Calculated properties

the reaction BH2OC(CH3)(CHC(CH3)(O))* → BHOC(CH3)(CHC(CH3)(O))* + H* on Rh(211) | RPBE//rev-vdW-DF2 (remark: a lower, chelated state may have been missed) | Ea from the adsorbed reactant: 0.26 eV
reaction Cu(C2H4)* → Cu* + C2H4* on Al/Cu-terminated η2-CuAl(001) (axes b < c < a) | RPBE//rev-vdW-DF2 | Ea from the adsorbed reactant: 0.57 eV
reaction Zr(cyclo[C(CH2)CHCHCHCH])(MeCp)* → Zr(MeCp)* + cyclo[C(CH2)CHCHCHCH]* on Si-terminated ZrSi2(021) (axes c < a < b) | rev-vdW-DF2 (remark: this method missed its lab check; a lower path, on which other bonds change too, may exist; only an estimate, as no saddle converged) | Ea from the adsorbed reactant: 1.57 eV
surface reaction SiH(CH3)3(ads) → SiH(CH3)2(ads) + CH3(ads) on N(CH3)2-covered Mo(110) (4.5 N(CH3)2 per nm²), A = 1.12 nm² | RPBE//rev-vdW-DF2 (remark: the layer rearranges into a higher form than its reference, and a lower one may exist; the barrier may be too low, as DFT didn't follow the whole path; the reactant is unbound in this method, so this means little) | Ea from the adsorbed reactant: 2.87 eV